Calculated properties

(10-10)-oriented Ba2TiMnSe6 surface (P-3m1), 6.0 Å thick by GGA-PBEsol (remark: not the ground state) -> average nearest-neighbor distance 2.615 Å, distance between the top and bottom atomic planes of the slab 3.983 Å, min. internuclear distance 2.436 Å
BaYCu2Ge2 (P-3m1), neutral Ge vacancy, 24-atom cell, from the pure elements by r²SCAN -> formation enthalpy 2.29 eV
AgCuPS4 (I-4), neutral S_Ag, 35-atom supercell, elemental reference states by HSE (remark: doubtful: it includes the strain energy of another functional's geometry) -> formation enthalpy 1.27 eV
MnFe2Co8Ni (Cmm2), (010) surface, 15.7 Å film by GGA-PBEsol -> net magnetic moment μ 1.70 μB/atom
TaNbMo2S8 (Pmm2) by DFT-LDA -> near-Fermi-level density of states (DOS, window half-width ≈ 0.4 eV) 0.359 states/eV per atom
Zn5S2SeTe2 (Cm), neutral V_S (site 1 of 2), 30-atom supercell, elemental reference states by SOGGA (remark: doubtful: it includes the strain energy of another functional's geometry) -> formation enthalpy 3.65 eV
Ba4Sr4Ca5 (I4/m) by PET-OMAD-S (machine-learned potential) -> cell volume per atom 49.4 Å3/atom
(111)-oriented Rh3Ga surface (Pm-3m), 6.6 Å thick by r²SCAN -> average nearest-neighbor distance 2.633 Å, distance between the top and bottom atomic planes of the slab 4.410 Å, min. internuclear distance 2.617 Å
Ti3Sn (Pm-3m), Mg_Ti, 1 out of 24 by r²SCAN -> near-Fermi-level density of states (DOS, window half-width ≈ 0.4 eV) 1.291 states/eV per atom
Y3Ru2Ge4 (C2/m) by PET-MAD-S 1.6 (machine-learned potential) -> arithmetic mean of the Voigt and Reuss shear moduli 47.33 GPa, Hill Young's modulus E_H 121.9 GPa, Poisson's ratio from the Hill-averaged bulk and shear moduli 0.287, polycrystalline P-wave velocity 4.736 km s⁻¹, polycrystalline shear wave velocity 2.586 km s⁻¹, Debye temperature from elastic constants 317.4 K
Ti2Nb2CN3 (P4mm) by GGA-PBEsol -> near-Fermi-level density of states (DOS, window half-width ≈ 0.4 eV) 0.427 states/eV per atom
MnFe4CoNi2 (P2/m), neutral Mn_Ni, calculated in a cell of 32 atoms by GGA-PBEsol (remark: doubtful) -> near-Fermi-level density of states (DOS, window half-width ≈ 0.4 eV) 1.160 states/eV per atom, spin polarization near the Fermi level -2.16 %, net spin magnetization integrated over the cell 30.41 μ_B, maximum spin magnetic moment on a single atom 2.271 μ_B
Y3IrAg2 (P-3m1) by r²SCAN -> unit-cell parameter a 4.994 Å, lattice parameter c 6.177 Å, density ρ 8.396 g cm⁻³, average nearest-neighbor distance 3.024 Å, min. internuclear distance 3.022 Å
ZrTiAg, thin film exposing the (101) face, approximately 10 Å thick, with Li on the outermost Ag sites by HSE (remark: doubtful) -> E_vac − E_F 3.31 eV
KLi2As (Pmmn) by HSE -> cell volume per atom 23.3 Å3/atom
(110)-oriented Hf4CN3 surface (P4/mmm), 11.3 Å thick by HSE12s (remark: doubtful: it includes the strain energy of another functional's geometry) -> surface energy 1.70 J/m^2
(010)-oriented SrCuMnTe3 surface (P2_1/m), 6.2 Å thick by r²SCAN -> net magnetic moment μ 0.67 μB/atom
ScInZnSe3 (P21/m), (010) surface, 7.8 Å film by r²SCAN -> IP 5.07 eV
TiMo6Al (Pm-3), Si_Al, 1 out of 4 by r²SCAN -> near-Fermi-level density of states (DOS, window half-width ≈ 0.4 eV) 0.676 states/eV per atom
(10-10)-oriented Hf2IrAl3 surface (P6_3/mmc), 13.5 Å thick by r²SCAN -> average nearest-neighbor distance 2.715 Å, distance between the top and bottom atomic planes of the slab 12.30 Å, min. internuclear distance 2.529 Å
CdZn3Se2Te2 (Amm2), Al_Zn (site 1 of 2), with 8.33% aluminum by r²SCAN -> computed largest energy gap near the Fermi level 1.008 eV, computed HOMO-LUMO energy gap ΔE_HL 0.000 eV
RhPd2 (I4/mmm), Ru_Rh, 1 out of 9 by r²SCAN -> near-Fermi-level density of states (DOS, window half-width ≈ 0.4 eV) 1.031 states/eV per atom, spin polarization near the Fermi level -21.34 %, maximum spin magnetic moment on a single atom 2.065 μ_B
Ag2BiInS4 (Pmn2_1), Sn_In, 1 out of 4 by r²SCAN -> unit-cell parameter a 9.089 Å, unit-cell edge length b 6.829 Å, lattice parameter c 6.677 Å, avg. dopant–NN distance (4 neighbors) 2.525 Å, relative change in mean atomic volume 0.592 %
V3Mo2Ru (P4/mmm), (110) surface, 4.3 Å film by MS0 -> E_vac − E_F 4.50 eV